Crystal & Symmetry & System & Theory & Remark & Result \\
\hline
amorphous In-Ga mixed oxide with a molar In-to-Ga ratio of 1:5 & - & O atom (bonded to 3 Ga at 1.86 to 2.20 Å), defect-free, quenched sample 8 & HSE06 on r²SCAN geometries & such values missed their lab check; a learned potential made the glass & quadrupole coupling C_Q of ¹⁷O 3.39 MHz \\
a shorted capacitor of polar (Pca21) Hf0.5Zr0.5O2 (111) between Pt(111) electrodes & - & 6 cation planes thick, ordered alloy, fcc Pt strained to fit the film, abrupt single-domain model, polarization counted from cubic fluorite, with 1/2 N added for each outermost cation at its top interface, polarized away from the top interface & RPBE on r²SCAN+rVV10 geometries & not checked against measurements; an electrode reconstructed; an electrode reconstructed in the reference capacitor; includes any change in the interface's reconstruction & energy change from the stoichiometric interface (relative to N2 at 0 K, uncorrected) 1.25 eV per N added \\
short-circuited metal-ferroelectric-metal capacitor with (001)-oriented Pca21 Hf0.5Zr0.5O2 and RuAl(110) electrodes & - & 8 cation planes thick, ordered alloy, CsCl-type RuAl strained to fit the film, abrupt single-domain model, polarization counted from cubic fluorite, with 1/2 N added for each outermost cation at its top interface, polarized away from the top interface & r²SCAN+rVV10 & not checked against measurements & shift of the top interface's electron barrier from the stoichiometric interface's 0.12 eV \\
3C-SiC (space group F-43m) doped with 1.5×10²¹ cm⁻³ Mn occupying 3.12% of the Si sites & - & periodic array of neutral dopants, at the undoped r2SCAN lattice, no spin-orbit coupling & LAK on r²SCAN geometries & not checked against measurements; one dopant per cell can't show mixed charge states & number of free carriers per dopant in the host's bands 0.00 \\
the reaction Mo(CH2CHCH2)Cp(CO)2* + O* → Mo(CH2CHCH2)Cp(CO)* + CO2* on Mo(111) & - & - & r²SCAN+rVV10//rev-vdW-DF2 & the same calculation in rev-vdW-DF2 missed its lab check; the barrier may be far too high, as the path may not begin at the reactant's lowest pose; only an estimate, as no saddle converged & activation barrier from the separately adsorbed reactants 2.06 eV \\
wurtzite BeO & P63mc & interstitial Cr & DD-RSH-CAM & a lower state may be missing; a further charge may be stable; this method missed its lab check & lowest stable charge -4 e \\
reaction HfCp2NCl* + H* → HfCp2N* + HCl* on Hf/N-terminated HfN(100) & - & - & harmonic transition-state theory on rev-vdW-DF2 & this method missed its lab check on barriers; a much lower path may exist; only an estimate, as no saddle converged; a reactant or product has no intact minimum & log10 of the forward rate constant in s⁻¹ (200 °C, per site at unit coverages) -22.6; log10 of the forward rate constant in s⁻¹ (300 °C, per site at unit coverages) -16.3; log10 of the forward rate constant in s⁻¹ (400 °C, per site at unit coverages) -11.8 \\
monoclinic gallium sesquioxide & - & Re atom occupying a Ga lattice site, on the Ga site with 4 O neighbours at a mean 1.84 Å, net spin 0 μB at charge +4 and 1 μB at charge +3, in a metastable form at charge +3 & HSE06 & - & transition level above valence band (+4/+3) 1.02 eV; transition level below conduction band (+4/+3) 3.19 eV \\
amorphous mixed oxide of indium, gallium and zinc in the atomic proportions 2:1:1 & - & In atom (bonded to 7 O; 2.88 Å from the defect) at interstitial H (charge +1; as a hydroxyl; nearest metals Zn at 2.5 Å, In at 2.5 Å, Ga at 2.7 Å, In at 2.7 Å and In at 2.9 Å) & r²SCAN & such values missed their lab check, which had only other elements; a learned potential made the glass; includes a lasting rearrangement of the glass & quadrupole coupling C_Q of ¹¹⁵In -167 MHz; field-gradient asymmetry η 0.22 \\
H_i defect in amorphous In-Y oxide, cation ratio In:Y = 5:1 & - & charge +1, as a hydroxyl whose O is bonded to In at 2.18 Å, Y at 2.49 Å, Y at 2.83 Å, with the next O 2.09 Å from H & r²SCAN & a learned potential made the glass; this method's wavenumbers just missed their lab check & harmonic O-H stretch wavenumber 3630 cm-1; O-H bond length 0.972 Å; Bader charge of H 0.57 e \\
Ni(CH3NC(CH3)NCH2)(Me-amd) adsorbed on Al-terminated NiAl(100) & - & Me-amd: N,N'-dimethylacetamidinate & rev-vdW-DF2 & some starts fell apart, so it may be short-lived & longest Ni-N bond length within the adsorbate 2.19 Å \\
(Ga_Mg)_2(V_Mg)_1 in rock-salt MgO, 16-f.u. cell & - & lowest arrangement found, stress-free, space group I4/mmm & DD-PBE0 on r²SCAN+rVV10 geometries & not checked against measurements & calculated band gap 7.25 eV \\
amorphous InGaZnO4 quenched at 3 K/ps & - & O atom (bonded to 2 In, 1 Ga and 1 Zn; 3.40 Å from the defect) at interstitial H (charge +1; as a hydroxyl; nearest metals In at 2.6 Å, In at 2.6 Å, In at 2.6 Å, Zn at 2.7 Å and Zn at 3.0 Å) & r²SCAN & such values missed their lab check; a learned potential made the glass & quadrupole coupling C_Q of ¹⁷O -2.47 MHz; field-gradient asymmetry η 0.21 \\
tantalum(III) nitride & P-62m, #189 & vacancy-assisted Cr migration, on Ta's site, paired with a vacancy of Ta & r²SCAN & - & Bader charge of Cr (in the lowest state) 1.07 e; magnetic moment of Cr (in the lowest state) 2.00 μB; relaxation volume (in the lowest state) -6.2 Å³; shortest Cr-N distance (in the lowest state) 1.94 Å \\
O vacancy with two H inside, in amorphous GaZnO (cation ratio Ga:Zn = 1:5) & - & - & HSE06 & a learned potential made the glass; not checked against measurements & standard deviation over sites of the reaction energy per H of filling the vacancy from H2 gas (charge 0 when empty and 0 when filled, Fermi level at the conduction band minimum) 0.24 eV; standard deviation over sites of the reaction energy per H of filling the vacancy from H2 gas (charge +2 when empty and 0 when filled, Fermi level at the conduction band minimum) 0.35 eV \\
amorphous In-Zn oxide (In:Zn = 1:5) & - & O atom (bonded to 4 Zn; 3.59 Å from the defect) at interstitial H (charge +1; as a hydroxyl; nearest metals Zn at 2.4 Å, Zn at 2.4 Å, Zn at 2.5 Å, Zn at 2.6 Å and Zn at 2.7 Å) & LAK on r²SCAN geometries & such values missed their lab check; a learned potential made the glass; includes a lasting rearrangement of the glass; the sign means little, as η is near 1 & quadrupole coupling C_Q of ¹⁷O -1.57 MHz \\
OH⁻ attack on the Si-O bond of Si(OH)3-OH in water & - & 2 further explicit waters, etchant at 1 mol/L, associative path & DLPNO-CCSD(T)/CBS//B3LYP-D4 plus ωB97M-V/SMD solvation & this method missed its lab check & Gibbs energy of the reactant complex relative to the separated reactants (25 °C) -18.0 kJ/mol; Gibbs energy of the first transition state relative to the separated reactants (Si-O forms, 25 °C) 28.6 kJ/mol; Gibbs energy of the intermediate relative to the separated reactants (adduct, 25 °C) -0.2 kJ/mol; Gibbs energy of the second transition state relative to the separated reactants (Si-O breaks, 25 °C) 30.2 kJ/mol; Gibbs energy of the product complex relative to the separated reactants (25 °C) -23.4 kJ/mol \\
single N atom on suspended graphene containing a 21.8° pentagon-heptagon tilt grain boundary & - & - & r²SCAN+rVV10 & barely checked against measurements & binding energy (at its deepest site, against the free atom, positive if bound) 2.13 eV; energy relative to ½ N2 (at its deepest site) 2.65 eV; energy relative to an adatom on the pristine sheet (at its deepest site) -1.67 eV \\
reaction Al(N(CH3)2)(Cp)* → Al(N(CH3)2)* + (Cp)* on Al/Cu-terminated η2-CuAl(001) (axes b < c < a) & - & - & harmonic transition-state theory on rev-vdW-DF2 & this method missed its lab check on barriers & log10 of the forward rate constant in s⁻¹ (200 °C) 7.2; log10 of the forward rate constant in s⁻¹ (300 °C) 8.0; log10 of the forward rate constant in s⁻¹ (400 °C) 8.7; log10 of the backward rate constant in s⁻¹ (300 °C, per site at unit coverages) 6.7 \\
ordered Ga0.75Al0.25P & P-43m, #215 & Cl interstitial, an ordered alloy, with the pure elements as reservoirs & rev-vdW-DF2 with HSE06 band edges & a lower state may be missing; not checked against measurements & formation energy with Fermi level in mid gap 2.29 eV; most stable charge with Fermi level in mid gap 1 e \\
nitrogen vacancy with an added hydrogen atom near the interface of Al2O3 deposited on GaN(0001) & - & 6.2 Å into the GaN from interface 2, the N face, (000-1), of GaN against Al2O3 & HSE06 & one site in one model; the passivant doesn't stay bonded at the defect & net spin moment (charge state +2) 0.00 μB; intrinsic atomic orbital (IAO) charge of the H atom (charge state +2) -0.17 e \\
w-Al0.67Sc0.33N:Y with Y at 16.7% of cation sites & - & (0001) film at -2% biaxial strain, one quasi-random Al24Sc16Y8N48 cell, uniform polarization reversal through the layered hexagonal structure & LDA & not checked against measurements & switching barrier 211.8 meV per formula unit; energy of the reversed state relative to the start, with the dopants left in place -0.4 meV per formula unit \\
amorphous In-Zn mixed oxide with a molar In-to-Zn ratio of 2:1 & - & O atom (bonded to 2 In and 2 Zn; 3.16 Å from the defect) at interstitial H (charge -1; as H on metal; nearest metals Zn at 1.6 Å, Zn at 1.7 Å, In at 2.9 Å, In at 3.3 Å and Zn at 3.6 Å) & HSE06 on r²SCAN geometries & such values missed their lab check; a learned potential made the glass; usually not the lowest form at this charge; includes a lasting rearrangement of the glass; the sign means little, as η is near 1 & quadrupole coupling C_Q of ¹⁷O -3.33 MHz \\
amorphous In-Ga-Zn oxide (In:Ga:Zn = 1:2:1) & - & Ga atom (bonded to 4 O at 1.83 to 1.84 Å), defect-free, quenched sample 6 & r²SCAN & such values missed their lab check; a learned potential made the glass & quadrupole coupling C_Q of ⁷¹Ga 16.3 MHz; field-gradient asymmetry η 0.61 \\
oxygen vacancy in amorphous In–Sn–O (In:Sn = 9:1) & - & - & DD-PBE0 & a learned potential made the glass; not checked against measurements & standard deviation over sites of the lowest single-hop barrier (charge +2, the vacancy moves) 0.26 eV \\
bare RuAl(110) & - & ordered monolayer of the carboxylic acid C13H10O2 (R-COOH → RCOO* + ½ H2, R = biphenyl-4-yl), 3.19 molecules per nm², 2 per cell & BEEF-vdW on rev-vdW-DF2 geometries & this kind of calculation missed its lab check; r2SCAN+rVV10's magnetism here may be an artefact; such changes were mostly too negative & change in work function on coating -0.89 eV \\
hydroxylated wurtzite ZnO(0001), with 5.6 bridging OH per nm² & - & surface O atom (bonded to H and Zn, and to Si of the adsorbate; donating an H bond to O; 0.7 Å above the adsorbate-free surface's top heavy atom) beside intact adsorbed SiH4, coverage 0.92 per nm² & r²SCAN ΔSCF on r²SCAN+rVV10 geometries & its lab check passed, but had no case like this; the slab has an unscreened polarization field; at best metastable, as a reacted form is lower; a bond of the surface opens & final-state (screening) part of the O 1s shift (relative to the substrate's own line) 1.15 eV \\
Si adatom on a freestanding 1T-phase PtSe2 monolayer & - & - & HSE06 & the same atoms are lower as another defect; such sites, shapes and spins missed their lab check & Bader charge of the Si atom (charge -1) 2.11 e \\
amorphous SiO2 of ordinary density, built by bond switching & - & reaction Si-O + HBr → Si-Br + H-O of one molecule with one Si-O bond, at one 1.6 Å bond picked as typical, with the attacked Si bonded to 4 O, and the leaving O to 2 Si at an angle of 147° to the bond & transition-state theory on r²SCAN+rVV10 & not checked against measurements; the glass is a bond-switching model; the highest of 3 saddles; the attacked bond doesn't fully break; a higher saddle may lie on the way; no tunnelling or back reaction & log10 of the prefactor in s⁻¹ (including the zero-point term, 25 °C) 11.1; log10 of the rate constant in s⁻¹ (once the molecule is beside the bond, 400 °C) -2.7; log10 of the rate per bond in s⁻¹ (in equilibrium with the gas at 1 bar, 400 °C) -10.4; log10 of the prefactor in s⁻¹ (including the zero-point term, 400 °C) 11.8; log10 of the rate constant in s⁻¹ (once the molecule is beside the bond, 900 °C) 3.7; log10 of the rate per bond in s⁻¹ (in equilibrium with the gas at 1 bar, 900 °C) -3.6 \\
monoclinic As2Se3 & P21/c & Sc on As's site, on the 4e site with 3 Se neighbours at a mean 2.42 Å & DD-RSH-CAM & - & distance from the Sc atom to its nearest neighbour, Se (charge +2) 2.60 Å; displacement of the Sc atom from the lattice site (charge +2) 1.19 Å; distance from the Sc atom to its nearest neighbour, Se (charge 0) 2.56 Å; displacement of the Sc atom from the lattice site (charge 0) 0.51 Å; distance from the Sc atom to its nearest neighbour, Se (charge -1) 2.63 Å; displacement of the Sc atom from the lattice site (charge -1) 0.64 Å \\
the reaction RuOF4* → RuF4* + O* on Ru(0001) precovered with 4.9 C2H5 per nm² & - & 1.02 nm² cell & rev-vdW-DF2 & this method missed its lab check on clean surfaces' barriers; the layer has a lower arrangement that the search missed; the saddle has no imaginary mode on a rigid slab; the search may have missed a lower arrangement of the layer & activation barrier from the adsorbed reactant 0.23 eV; energy of the transition state less that on the clean surface, both relative to the gas 0.07 eV \\
amorphous In-Ga oxide (In:Ga = 3:1) & - & In atom (with a share of the trapped electrons; neighbours O at 2.17, 2.17, 2.25 and 2.33 Å; nearest metal In at 2.91 Å; 2.66 Å from the defect) at an O vacancy holding one H (charge -1; as H on metal; the missing O was bonded to 3 In and 1 Ga; nearest metals In at 1.9 Å, In at 2.0 Å, Ga at 2.1 Å, In at 2.7 Å and Ga at 3.7 Å) & LAK on r²SCAN geometries & such values missed their lab check, which had only other elements; a learned potential made the glass; it may ionize in a larger cell; metals trap two of the electrons, and in HSE06 such forms are almost never as stable as charge +1 & quadrupole coupling C_Q of ¹¹⁵In -204 MHz; field-gradient asymmetry η 0.18 \\